Relaxed structures from a DFT study of Cu on Al's site at the As core of the 30° Shockley partial in AlAs (F-43m)

They can include metastable forms and reference structures, such as a clean host or a free molecule. Learned potentials proposed many of the starting structures, and made any amorphous part.

The defect in the dipole's cell (Al287As288Cu, charge -3, net moment 1 μB), relaxed in r2SCAN:
576
Lattice="21.4726 -19.6914 0.9582 20.3661 19.6914 -0.876 0 0 16.0645" pbc="T T T"
As 12.51 9.414 -0.383
Al 14.845 10.223 -0.26
Al 28.773 10.249 -0.308
As 17.21 6.131 -0.215
As 24.186 6.133 -0.177
Al 19.529 6.943 -0.178
Al 26.497 6.952 -0.23
As 19.512 9.405 -0.188
As 26.468 9.406 -0.231
Al 21.832 10.223 -0.18
As 14.875 12.691 -0.23
Al 17.208 13.506 -0.152
Al 24.155 13.505 -0.17
Al 24.251 3.676 -0.122
As 21.837 12.682 -0.141
As 17.271 15.967 -0.06
As 24.177 15.96 -0.088
Al 15.168 0.376 0.033
Al 19.605 16.804 -0.035
Al 26.904 -2.861 0.22
Al 13.03 -2.868 0.288
As 29.341 -6.949 0.379
As 31.691 -3.596 0.369
Al 10.752 -6.277 0.467
Al 31.67 -6.083 0.47
As 10.792 -3.88 0.475
As 8.408 -7.008 0.601
Al 6.12 -2.893 0.725
Al 34.046 -2.82 0.827
As 6.132 -0.43 0.905
Al 3.907 0.439 0.981
As 41.257 -0.423 1.073
Al 38.967 0.41 1.134
As 34.209 -0.375 1.228
As 4.235 2.887 1.214
Al 6.617 3.665 1.275
As 6.657 6.139 1.377
Al 34.544 3.751 1.479
As 34.586 6.199 1.516
Al 9.008 6.927 1.538
As 11.434 2.797 1.63
As 32.235 3.022 1.636
Al 11.346 10.26 1.601
As 13.7 6.126 1.693
Al 29.954 7.014 1.66
As 29.94 9.454 1.681
As 9.589 -0.614 1.769
Al 13.747 3.649 1.752
Al 27.72 3.686 1.827
As 20.706 6.132 1.838
As 27.662 6.145 1.771
Al 16.026 6.941 1.778
Al 23.02 6.949 1.831
As 16.019 9.408 1.761
As 22.994 9.406 1.823
Al 18.345 10.223 1.818
Al 25.31 10.226 1.786
As 25.306 12.678 1.821
As 30.079 -0.427 1.918
As 18.454 2.859 1.876
As 25.418 2.86 1.891
Al 20.764 3.673 1.895
As 18.364 12.686 1.857
Al 20.689 13.508 1.877
Al 23.062 16.805 1.944
As 23.256 -0.421 2.034
Al 11.816 0.36 1.978
Al 18.614 0.403 2.043
Al 25.557 0.403 2.001
As 20.738 15.968 1.965
As 16.334 -0.42 2.075
As 18.753 -16.817 2.211
Al 21.072 -15.987 2.174
As 21.143 -13.526 2.249
Al 21.137 -6.147 2.248
As 21.08 -3.692 2.176
Al 16.436 -2.871 2.204
Al 23.393 -2.876 2.179
Al 16.528 -12.687 2.309
Al 23.471 -12.709 2.257
As 16.532 -10.235 2.333
As 23.492 -10.246 2.282
Al 18.845 -9.419 2.286
Al 25.822 -9.435 2.326
As 18.823 -6.964 2.266
As 25.812 -6.971 2.295
Al 14.19 -6.167 2.348
As 14.154 -3.727 2.3
As 28.096 -3.688 2.269
Al 30.419 -2.83 2.305
Al 32.211 0.67 2.303
Al 28.14 -6.148 2.364
Al 9.586 -2.996 2.403
As 30.494 -10.276 2.463
Al 11.9 -9.452 2.462
As 11.892 -7.018 2.487
As 32.838 -6.946 2.51
Al 7.252 -6.191 2.623
Al 35.182 -6.161 2.726
As 7.265 -3.75 2.686
As 35.238 -3.698 2.817
Al 7.522 0.383 2.782
Al 37.593 -2.887 2.914
As 2.807 -0.422 2.985
Al 0.532 0.419 3.04
As 37.811 -0.432 3.122
Al 35.513 0.373 3.22
As 7.824 2.814 3.278
As 35.661 2.856 3.448
Al 33.432 7.004 3.545
Al 10.209 3.573 3.578
As 10.18 6.071 3.576
As 12.512 9.413 3.633
Al 31.141 3.829 3.677
As 31.102 6.26 3.666
Al 12.509 6.927 3.679
Al 28.782 10.257 3.705
As 14.946 2.85 3.811
As 28.886 2.862 3.825
As 17.21 6.13 3.803
As 24.191 6.137 3.837
Al 19.531 6.945 3.839
Al 26.501 6.964 3.783
As 19.516 9.407 3.828
As 26.473 9.418 3.784
Al 14.845 10.228 3.758
Al 21.837 10.228 3.836
As 14.868 12.698 3.789
Al 24.171 13.516 3.845
As 21.945 2.858 3.914
Al 17.266 3.665 3.868
Al 24.249 3.679 3.891
As 21.85 12.689 3.873
Al 17.202 13.508 3.868
As 24.22 15.976 3.921
As 26.689 -0.419 4.043
Al 15.106 0.392 4.04
Al 22.09 0.402 4.033
Al 28.99 0.384 3.962
As 17.259 15.97 3.965
Al 19.593 16.803 3.986
As 12.801 -0.438 4.117
As 19.8 -0.419 4.053
As 22.216 -16.81 4.176
Al 17.598 -15.994 4.234
Al 24.557 -15.987 4.186
As 17.61 -3.697 4.213
As 24.575 -3.697 4.21
Al 19.909 -2.874 4.178
Al 26.895 -2.867 4.244
As 17.669 -13.53 4.302
As 24.628 -13.523 4.268
Al 19.985 -12.706 4.265
Al 26.97 -12.719 4.332
As 20.002 -10.245 4.291
As 26.997 -10.247 4.347
Al 22.323 -9.428 4.287
As 15.357 -6.979 4.347
As 22.307 -6.968 4.265
Al 24.631 -6.155 4.289
Al 17.66 -6.149 4.278
Al 12.97 -2.886 4.283
As 13.069 -10.25 4.448
Al 15.377 -9.425 4.356
Al 29.334 -9.429 4.448
As 29.344 -6.947 4.396
As 31.704 -3.588 4.38
Al 10.712 -6.157 4.48
Al 31.674 -6.08 4.484
As 10.672 -3.701 4.482
As 8.404 -6.99 4.617
Al 6.182 -2.883 4.737
Al 34.083 -2.851 4.83
As 6.379 -0.42 4.84
Al 4.071 0.411 4.948
Al 32.279 0.669 4.892
As 41.206 -0.424 5.109
Al 38.915 0.411 5.174
As 4.264 2.872 5.219
As 34.416 -0.443 5.263
Al 6.633 3.654 5.285
As 6.666 6.131 5.38
Al 34.566 3.757 5.48
As 34.594 6.203 5.534
Al 9.014 6.919 5.556
Al 11.346 10.26 5.618
As 11.413 2.803 5.675
As 32.277 3 5.656
As 13.698 6.122 5.717
Al 29.949 7.027 5.69
As 29.938 9.466 5.703
Al 13.743 3.647 5.793
Al 27.711 3.692 5.817
As 27.659 6.151 5.785
Al 16.027 6.94 5.798
Al 23.023 6.949 5.846
As 16.02 9.407 5.776
As 22.995 9.406 5.84
Al 18.348 10.223 5.833
Al 25.31 10.226 5.803
As 25.304 12.678 5.842
As 18.459 2.859 5.897
As 25.411 2.862 5.904
Al 20.77 3.673 5.913
As 20.708 6.132 5.854
As 18.37 12.686 5.869
Al 20.695 13.511 5.889
Al 23.08 16.812 5.949
As 30.274 -0.362 5.961
Al 18.61 0.402 6.034
Al 25.528 0.404 6.033
As 20.752 15.971 5.971
As 16.32 -0.42 6.051
As 23.237 -0.424 6.063
Al 11.658 0.374 6.135
As 18.741 -16.817 6.229
Al 21.064 -15.987 6.193
As 21.079 -3.694 6.201
Al 16.427 -2.873 6.206
Al 23.39 -2.878 6.2
As 21.14 -13.525 6.266
Al 16.535 -12.686 6.326
Al 23.467 -12.704 6.275
As 23.493 -10.241 6.299
Al 18.847 -9.419 6.306
Al 25.825 -9.428 6.343
As 18.824 -6.965 6.289
As 25.82 -6.962 6.311
Al 21.137 -6.149 6.268
As 14.134 -3.707 6.29
As 28.121 -3.665 6.281
Al 30.449 -2.793 6.317
As 16.536 -10.236 6.356
Al 14.184 -6.156 6.352
Al 28.15 -6.131 6.378
As 30.497 -10.284 6.476
Al 11.896 -9.437 6.458
As 11.883 -6.999 6.459
As 32.836 -6.947 6.527
Al 9.566 -2.962 6.579
Al 7.249 -6.188 6.65
As 7.253 -3.751 6.731
Al 35.179 -6.161 6.753
As 35.226 -3.697 6.858
Al 37.579 -2.881 6.942
As 9.597 -0.585 6.932
As 2.869 -0.414 6.94
Al 0.578 0.416 7.016
Al 7.435 0.407 6.953
As 37.761 -0.421 7.18
Al 35.464 0.435 7.307
As 7.793 2.845 7.314
As 35.661 2.893 7.476
Al 10.191 3.572 7.639
As 10.176 6.073 7.599
Al 33.427 7.011 7.558
As 12.512 9.415 7.649
Al 31.119 3.766 7.668
As 31.111 6.215 7.671
Al 12.505 6.929 7.704
Al 28.774 10.259 7.724
As 14.956 2.852 7.836
As 28.852 2.887 7.83
As 17.213 6.137 7.821
Al 26.498 6.956 7.802
As 19.515 9.409 7.845
As 26.469 9.41 7.802
Al 14.847 10.224 7.775
As 14.877 12.691 7.803
Al 29.026 0.437 7.914
As 21.944 2.856 7.935
Al 17.268 3.673 7.888
Al 24.251 3.678 7.911
As 24.187 6.135 7.856
Al 19.534 6.948 7.856
Al 21.836 10.228 7.852
As 21.844 12.688 7.89
Al 17.211 13.507 7.88
Al 24.163 13.515 7.863
As 24.198 15.971 7.941
As 26.727 -0.41 8.031
As 17.277 15.968 7.971
Al 19.613 16.804 7.997
As 12.926 -0.435 8.117
As 19.764 -0.417 8.071
Al 15.185 0.393 8.065
Al 22.064 0.399 8.055
As 22.228 -16.812 8.182
Al 24.57 -15.992 8.192
As 17.589 -3.69 8.228
As 24.585 -3.691 8.225
Al 19.893 -2.871 8.193
Al 17.606 -15.988 8.258
As 17.672 -13.526 8.322
As 24.633 -13.527 8.276
Al 19.988 -12.704 8.284
Al 26.976 -12.729 8.343
As 20.007 -10.244 8.309
Al 22.327 -9.426 8.305
As 22.313 -6.966 8.282
Al 24.636 -6.151 8.304
Al 17.648 -6.143 8.293
Al 12.987 -2.887 8.311
Al 26.906 -2.861 8.253
As 26.998 -10.254 8.359
Al 15.366 -9.417 8.369
As 15.34 -6.968 8.36
As 29.341 -6.949 8.409
As 31.691 -3.596 8.4
As 13.051 -10.23 8.464
Al 29.333 -9.43 8.459
Al 10.746 -6.241 8.509
Al 31.67 -6.083 8.502
As 10.741 -3.835 8.52
As 8.408 -6.997 8.636
Al 6.146 -2.866 8.765
Al 34.046 -2.82 8.859
As 6.223 -0.405 8.931
Al 3.969 0.427 8.998
As 41.271 -0.423 9.106
Al 38.977 0.409 9.167
As 4.244 2.883 9.243
As 34.208 -0.375 9.261
Al 6.62 3.664 9.324
As 6.66 6.14 9.404
Al 34.543 3.752 9.511
As 34.586 6.2 9.547
Al 9.009 6.933 9.575
Al 11.347 10.263 9.635
As 11.423 2.795 9.701
As 32.235 3.023 9.668
As 13.7 6.127 9.734
Al 29.954 7.019 9.692
As 29.94 9.461 9.713
Al 13.736 3.65 9.816
As 27.663 6.147 9.803
Al 16.025 6.942 9.818
As 16.02 9.41 9.795
Al 25.309 10.228 9.819
As 18.452 2.86 9.918
As 25.418 2.861 9.924
Al 20.763 3.673 9.931
Al 27.72 3.687 9.86
As 20.705 6.132 9.872
Al 23.02 6.949 9.864
As 22.994 9.407 9.856
Al 18.347 10.225 9.851
As 18.367 12.688 9.889
As 25.305 12.679 9.856
Al 20.693 13.511 9.909
As 9.551 -0.589 10.008
As 30.079 -0.428 9.95
Al 25.557 0.404 10.034
As 20.747 15.971 9.996
Al 23.075 16.809 9.975
As 16.302 -0.412 10.117
As 23.255 -0.421 10.067
Al 11.76 0.35 10.139
Al 18.591 0.402 10.072
As 18.758 -16.818 10.243
Al 21.077 -15.99 10.205
As 21.079 -3.691 10.209
Al 16.414 -2.865 10.232
Al 23.392 -2.876 10.212
As 21.146 -13.528 10.281
Al 16.528 -12.686 10.342
Al 23.474 -12.711 10.29
As 23.494 -10.248 10.315
Al 18.845 -9.418 10.318
As 18.822 -6.963 10.299
As 25.813 -6.972 10.327
Al 21.136 -6.147 10.28
As 14.124 -3.7 10.332
As 28.097 -3.688 10.301
Al 30.42 -2.83 10.337
Al 32.21 0.671 10.335
As 16.532 -10.234 10.365
Al 25.824 -9.436 10.357
Al 14.177 -6.143 10.377
Al 28.141 -6.148 10.395
As 30.494 -10.272 10.489
Al 11.894 -9.428 10.498
As 11.878 -6.988 10.532
As 32.839 -6.944 10.541
Al 9.569 -2.94 10.509
Al 7.249 -6.185 10.661
As 7.26 -3.749 10.73
Al 35.184 -6.16 10.758
As 35.24 -3.697 10.848
Al 37.595 -2.887 10.945
Al 7.548 0.4 10.913
As 2.849 -0.418 11.011
Al 0.562 0.416 11.067
As 37.813 -0.431 11.151
Al 35.514 0.373 11.25
As 7.822 2.842 11.324
As 35.663 2.855 11.478
As 10.175 6.089 11.602
Al 33.432 7.006 11.573
Al 10.222 3.587 11.682
Al 31.141 3.83 11.708
As 31.102 6.261 11.696
Al 12.504 6.932 11.722
As 12.513 9.418 11.666
Al 28.783 10.261 11.738
As 17.207 6.128 11.839
Al 26.501 6.964 11.816
As 26.474 9.418 11.816
Al 14.845 10.23 11.792
As 14.869 12.7 11.821
As 14.932 2.843 11.857
As 21.944 2.857 11.947
As 28.886 2.862 11.856
Al 17.244 3.661 11.907
Al 24.248 3.678 11.924
As 24.191 6.137 11.87
Al 19.527 6.943 11.873
As 19.514 9.406 11.861
Al 21.835 10.227 11.869
As 21.847 12.688 11.906
Al 17.204 13.51 11.899
Al 24.168 13.515 11.88
Al 28.99 0.384 11.994
As 17.26 15.971 11.996
As 24.215 15.975 11.96
Al 19.595 16.804 12.015
As 19.788 -0.418 12.078
As 26.688 -0.42 12.075
Al 15.024 0.371 12.091
Al 22.081 0.401 12.062
As 22.223 -16.812 12.207
Al 24.563 -15.991 12.216
As 17.599 -3.692 12.239
As 24.575 -3.697 12.242
Al 19.899 -2.872 12.206
Al 17.601 -15.995 12.265
As 17.67 -13.53 12.333
As 24.632 -13.525 12.299
Al 19.987 -12.707 12.296
As 20.003 -10.245 12.323
Al 22.325 -9.428 12.319
As 22.307 -6.968 12.297
Al 24.631 -6.156 12.32
Al 17.655 -6.142 12.306
Al 26.895 -2.868 12.276
Al 12.95 -2.796 12.323
As 12.734 -0.381 12.267
Al 26.975 -12.721 12.365
As 26.999 -10.247 12.378
Al 15.374 -9.416 12.383
As 15.351 -6.97 12.37
As 29.345 -6.946 12.427
As 31.705 -3.587 12.412
As 13.069 -10.247 12.474
Al 29.336 -9.428 12.479
Al 10.704 -6.118 12.539
Al 31.675 -6.079 12.516
As 10.661 -3.662 12.577
As 8.405 -6.988 12.652
Al 6.18 -2.89 12.781
Al 34.083 -2.851 12.861
As 6.375 -0.429 12.927
Al 32.279 0.67 12.923
Al 4.075 0.413 13.009
As 41.213 -0.422 13.13
Al 38.92 0.411 13.2
As 34.416 -0.442 13.293
As 4.259 2.875 13.255
Al 6.628 3.66 13.325
As 6.667 6.137 13.418
Al 34.567 3.756 13.509
As 34.594 6.202 13.561
Al 9.017 6.926 13.589
As 11.375 2.705 13.684
As 32.278 3.001 13.687
As 13.693 6.107 13.747
Al 29.949 7.025 13.722
As 29.938 9.463 13.734
Al 11.346 10.263 13.65
Al 13.647 3.613 13.812
Al 27.711 3.69 13.849
As 27.658 6.149 13.816
Al 16.012 6.935 13.83
As 16.018 9.405 13.808
Al 25.307 10.22 13.835
As 18.455 2.857 13.928
As 25.41 2.86 13.936
Al 20.763 3.67 13.945
As 20.705 6.13 13.886
Al 23.02 6.946 13.878
As 22.992 9.402 13.872
Al 18.344 10.221 13.865
As 18.367 12.684 13.902
As 25.298 12.67 13.876
Al 20.691 13.509 13.921
As 30.273 -0.362 13.993
As 20.744 15.969 14.005
Al 23.068 16.81 13.983
As 16.316 -0.417 14.078
As 23.233 -0.425 14.091
Al 18.598 0.399 14.064
Al 25.525 0.403 14.063
Al 21.066 -15.988 14.222
As 21.075 -3.693 14.228
Al 16.416 -2.865 14.236
Al 23.386 -2.878 14.23
As 18.743 -16.817 14.26
As 21.141 -13.525 14.297
Al 23.47 -12.705 14.305
As 23.494 -10.241 14.33
Al 18.846 -9.416 14.335
As 18.821 -6.963 14.317
As 25.821 -6.962 14.343
Al 21.134 -6.148 14.298
As 14.13 -3.703 14.308
As 28.122 -3.666 14.313
Al 30.449 -2.793 14.349
Cu 11.608 0.361 14.285
Al 16.534 -12.684 14.356
As 16.534 -10.232 14.383
Al 25.826 -9.429 14.375
Al 14.184 -6.142 14.379
Al 28.151 -6.133 14.41
As 30.496 -10.277 14.509
Al 11.898 -9.445 14.486
As 11.89 -7.012 14.485
As 32.836 -6.944 14.559
Al 7.243 -6.2 14.682
Al 9.547 -2.927 14.694
Al 35.179 -6.159 14.784
As 7.246 -3.769 14.772
As 35.226 -3.696 14.89
Al 37.579 -2.88 14.972
As 2.845 -0.415 14.979
Al 0.561 0.418 15.049
Al 7.398 0.382 15.051
As 37.761 -0.42 15.207
As 9.6 -0.546 15.279
Al 35.464 0.435 15.336
As 7.781 2.835 15.347
As 35.661 2.894 15.507
Al 10.202 3.562 15.589
As 10.168 6.073 15.633
Al 33.429 7.003 15.588
Al 31.119 3.764 15.7
As 31.111 6.212 15.703
Al 12.497 6.926 15.722
As 14.942 2.838 15.843
Al 29.025 0.436 15.945
As 28.852 2.886 15.862
Al 17.246 3.665 15.911
As 21.944 2.855 15.965
As 12.949 -0.467 16.101
As 19.768 -0.417 16.099
As 26.725 -0.411 16.062
Al 22.065 0.398 16.085
As 22.222 -16.811 16.217
Al 24.563 -15.99 16.224
Al 19.893 -2.871 16.223
Al 17.606 -15.987 16.288
As 24.631 -13.525 16.309
Al 19.988 -12.703 16.314
As 20.006 -10.243 16.339
Al 22.327 -9.426 16.336
As 22.311 -6.966 16.312
Al 24.635 -6.151 16.335
Al 17.649 -6.143 16.324
As 17.591 -3.691 16.254
As 24.583 -3.691 16.255
As 17.671 -13.524 16.352
Al 26.976 -12.726 16.375
As 26.998 -10.252 16.394
Al 15.367 -9.418 16.399
As 15.342 -6.969 16.386
As 13.055 -10.241 16.49
Al 29.333 -9.431 16.494
